DFT results

Calculations on HfMoN2 (P-6m2) (+0.8% uniaxial strain along [1-100]) with PBEsol yield a density of states within about 0.2 eV of the Fermi level of 0.437 states/eV per atom, an energy relative to the unstrained cell of 0.382 meV/atom and a uniaxial stress, positive in tension of 1.167 GPa.
Calculations on Sb2TiAlO6 (Pmm2) with LDA yield a density of states within about 0.2 eV of the Fermi level of 0.245 states/eV per atom, a spin polarisation near the Fermi level of 42.43 % and a largest spin moment on one atom of 0.410 μB.
With optB88-vdW, we obtain for Pt<sub>2</sub>CoFe (P4/mmm) a density of states within about 0.2 eV of the Fermi level of 0.964 states/eV per atom, a mean Fermi velocity of 3.509 10⁵ m/s, a spin polarisation near the Fermi level of -59.00 % and a largest spin moment on one atom of 2.884 μB.
With PBE, we obtain for ZrTi3Si4 (Pm) (+0.75% shear strain between [001] and [010]) a density of states within about 0.2 eV of the Fermi level of 0.314 states/eV per atom, an energy relative to the unstrained cell of 0.342 meV/atom and a shear stress of 1.074 GPa.
With LDA, we obtain for PdBi<sub>2</sub> (I4/mmm) a density of states within about 0.2 eV of the Fermi level of 0.429 states/eV per atom and a mean Fermi velocity of 8.411 10⁵ m/s.
Calculations on NiPt<sub>2</sub>Fe (P4/mmm) with WC yield a density of states within about 0.2 eV of the Fermi level of 1.165 states/eV per atom, a mean Fermi velocity of 3.314 10⁵ m/s, a spin polarisation near the Fermi level of -27.83 % and a largest spin moment on one atom of 2.822 μB.
Calculations on NiGe (nickel germanide) (Pm-3m) with PBE yield a density of states within about 0.2 eV of the Fermi level of 0.535 states/eV per atom and a mean Fermi velocity of 6.281 10⁵ m/s.
With revPBE, we obtain for AlAg<sub>2</sub>Pt<sub>2</sub>As (P4mm) (+1% (100) biaxial strain, out-of-plane dimension fixed) a density of states within about 0.2 eV of the Fermi level of 0.552 states/eV per atom.
With PBEsol, we obtain for θ-TaN (P-6m2) a density of states within about 0.2 eV of the Fermi level of 0.036 states/eV per atom.
Calculations on Pb<sub>2</sub>Pd<sub>2</sub>Yb (I4/mmm) with r2SCAN yield a density of states within about 0.2 eV of the Fermi level of 0.419 states/eV per atom.
With PBEsol, we obtain for Ni3AgIn6 (P3m1) (-2.4% biaxial strain in the (11-20) plane) a density of states within about 0.2 eV of the Fermi level of 0.264 states/eV per atom and a mean in-plane stress, positive in tension of -4.779 GPa.
With PBEsol, we obtain for C15 V<sub>2</sub>Zr (Fd-3m) a density of states within about 0.2 eV of the Fermi level of 1.855 states/eV per atom.
With GFN1-xTB (tight binding), we obtain for SnGe<sub>7</sub>Si<sub>2</sub> (R3m) (+2% (0001) biaxial strain, out-of-plane dimension fixed) a density of states within about 0.2 eV of the Fermi level of 0.044 states/eV per atom.
With PBE, we obtain for SnNbS<sub>2</sub>Se<sub>2</sub> (P2/m) ((100) in-plane biaxial strain of -2.4%) a density of states within about 0.2 eV of the Fermi level of 0.442 states/eV per atom.
Calculations on Ag<sub>3</sub>Au<sub>3</sub>Sb<sub>2</sub> (P-6m2) with PBE+D3 yield a density of states within about 0.2 eV of the Fermi level of 0.277 states/eV per atom.
With WC, we obtain for SnGe (Fmmm) a density of states within about 0.2 eV of the Fermi level of 0.405 states/eV per atom and a mean Fermi velocity of 8.799 10⁵ m/s.
With PBE, we obtain for antifluorite diiridium phosphide a density of states within about 0.2 eV of the Fermi level of 0.307 states/eV per atom and a mean Fermi velocity of 9.696 10⁵ m/s.
Calculations on rock-salt lanthanum arsenide (Fm-3m) ((001) in-plane biaxial strain of +3%) with vdW-DF-cx (remark: doubtful) yield a density of states within about 0.2 eV of the Fermi level of 0.101 states/eV per atom.
Calculations on LaSi<sub>2</sub> (lanthanum disilicide) (I4/mmm) with r2SCAN yield a density of states within about 0.2 eV of the Fermi level of 0.373 states/eV per atom and a mean Fermi velocity of 7.735 10⁵ m/s.
With r2SCAN, we obtain for Al<sub>4</sub>CuRu (P4/mmm) (+2% (001) biaxial strain, out-of-plane dimension fixed) a density of states within about 0.2 eV of the Fermi level of 0.329 states/eV per atom and a mean in-plane stress, positive in tension of 4.541 GPa.
With WC, we obtain for InIr (Pm-3m) ((001) in-plane biaxial strain of +1%) a density of states within about 0.2 eV of the Fermi level of 0.570 states/eV per atom and a mean Fermi velocity of 3.466 10⁵ m/s.
Calculations on Sn2Ge2Se3Te3 (Cm) with LDA yield a density of states within about 0.2 eV of the Fermi level of 0.397 states/eV per atom.
Calculations on Nb<sub>2</sub>SrPbO<sub>6</sub> (P4/mmm) ((001) in-plane biaxial strain of +1.2%) with r2SCAN yield a density of states within about 0.2 eV of the Fermi level of 0.311 states/eV per atom, an energy relative to the unstrained cell of 4.154 meV/atom and a mean in-plane stress, positive in tension of 4.252 GPa.
Calculations on BiFeO<sub>3</sub> (bismuth ferrite) (R3c) with PBEsol (remark: not the ground state) yield a density of states within about 0.2 eV of the Fermi level of 0.604 states/eV per atom, a spin polarisation near the Fermi level of -64.02 % and a largest spin moment on one atom of 2.795 μB. In the lab, it shows an ordered moment of 3.75 μB (R3c, for Fe).
With r2SCAN, we obtain for zinc-blende cobalt mononitride a density of states within about 0.2 eV of the Fermi level of 0.720 states/eV per atom and a mean Fermi velocity of 5.022 10⁵ m/s.
With r2SCAN, we obtain for ReSTe (P-6m2) a density of states within about 0.2 eV of the Fermi level of 0.833 states/eV per atom.
Calculations on LaPd2P2 (I4/mmm) with PBEsol yield a density of states within about 0.2 eV of the Fermi level of 0.300 states/eV per atom.
With r2SCAN, we obtain for Mo<sub>2</sub>SrBaO<sub>6</sub> (P4/mmm) ((110) in-plane biaxial strain of +2%) a density of states within about 0.2 eV of the Fermi level of 0.366 states/eV per atom.
With r2SCAN, we obtain for MoRu (P-6m2) a density of states within about 0.2 eV of the Fermi level of 0.850 states/eV per atom and a mean Fermi velocity of 5.280 10⁵ m/s.
Calculations on TiSi (Cmmm) (+2.25% shear strain between [010] and [001]) with PBE yield a density of states within about 0.2 eV of the Fermi level of 0.554 states/eV per atom and a mean Fermi velocity of 4.425 10⁵ m/s.
Calculations on AuCu<sub>3</sub>Cl<sub>4</sub> (I4/mmm) with LDA (remark: doubtful) yield a density of states within about 0.2 eV of the Fermi level of 0.203 states/eV per atom.
Calculations on ZrTiTe<sub>4</sub> (P2/m) ([010] axis strained uniaxially by +2.4%) with r2SCAN yield a density of states within about 0.2 eV of the Fermi level of 0.310 states/eV per atom.